Calculated properties

crystal  symmetry  functional  quadrupole coupling size (Sc) [MHz]  highest NQR line (Sc) [MHz]
Rb3Sc2Cl9  R-3c  r2SCAN+rVV10  6.04  1.29